Within r2SCAN+rVV10, La4AsP2N in Cmcm is found to have a distance to the next valence band of 0.11 eV. PtGeTe in P213 was studied in r2SCAN, where its distance to the next valence band equals 0.52 eV. Sr3GaN3 in Pnma was studied in r2SCAN, where its distance to the next valence band equals 0.00 eV. Within r2SCAN, Li3ScP2 in P-3m1 is found to have a distance to the next valence band of 0.41 eV. Within r2SCAN+rVV10, BaHgSnS4 in Pnn2 is found to have a distance to the next valence band of 0.00 eV. Ga2AlN3 in Imm2 was studied in r2SCAN, where its distance to the next valence band equals 0.00 eV. Within r2SCAN+rVV10, C8H8N2Se in P21/c is found to have a distance to the next valence band of 0.00 eV. Within r2SCAN+rVV10, Rb2CaCdCl6 in Fm-3m is found to have a distance to the next valence band of 0.00 eV. Na8GeSi6O18 in R-3m was studied in r2SCAN, where its distance to the next valence band equals 0.00 eV. Within r2SCAN, Rb2Sn(PO4)2 in P-3 is found to have a distance to the next valence band of 0.00 eV. Tl4Nd3TmS8 in R-3m was studied in r2SCAN+rVV10, where its distance to the next valence band equals 0.60 eV. π-TmBO3 was studied in r2SCAN, where its distance to the next valence band equals 0.00 eV. NaAgGeF6 in P-31c was studied in r2SCAN, where its distance to the next valence band equals 0.00 eV. Within r2SCAN+rVV10, α-Cs3Sb2Cl9 in P-3m1 is found to have a distance to the next valence band of 1.95 eV. K2PmInCl6 in R3 was studied in r2SCAN+rVV10, where its distance to the next valence band equals 1.79 eV. Within r2SCAN+rVV10, Ba3SrBr8 in I4/mmm is found to have a distance to the next valence band of 0.00 eV. AuAsSe4 in P-1 was studied in r2SCAN+rVV10, where its distance to the next valence band equals 0.17 eV. Within r2SCAN, La2HfVN5 in Cmc21 is found to have a distance to the next valence band of 0.24 eV. Within r2SCAN, AcIn(PO4)2 in P-3 is found to have a distance to the next valence band of 0.00 eV. Within r2SCAN, FrOCN in Ima2 is found to have a distance to the next valence band of 0.00 eV. Within r2SCAN, Ba2Ag2TeSF2 in P4mm is found to have a distance to the next valence band of 0.00 eV. Na2ThSnTe4 in P2/m was studied in r2SCAN+rVV10, where its distance to the next valence band equals 0.80 eV. Na2B2S5 in Pnma was studied in r2SCAN, where its distance to the next valence band equals 0.00 eV. Within r2SCAN+rVV10, fibrous red phosphorus (P) is found to have a distance to the next valence band of 0.03 eV.